Computed values

orthorhombic KCu₂NbS₄ (space group Ama2) / r2SCANh / total magnetic moment per atom: 0.0 μB/atom
monoclinic BaMo₄Sb₂O₁₆ (space group C2/c) / r2SCAN+rVV10 / total magnetic moment per atom: 0.0 μB/atom
alpha-tungsten disilicide / r2SCAN / total magnetic moment per atom: 0.0 μB/atom
tetragonal ordered Mg₀.₅Hg₀.₅SnP₂ (space group I4̄) / r2SCAN+rVV10 / total magnetic moment per atom: 0.0 μB/atom
cubic YPt₂In (space group Fm3̄m) / r2SCAN+rVV10 / total magnetic moment per atom: 0.0 μB/atom
FeCo6 (space group C2/m) / r2SCAN / total magnetic moment per atom: 2.0 μB/atom
orthorhombic BaCr₂O₄ (space group Pmmn) / r2SCAN+U / total magnetic moment per atom: 0.0 μB/atom
rhombohedral HfTaC₂ (space group R3̄m) / r2SCAN / total magnetic moment per atom: 0.0 μB/atom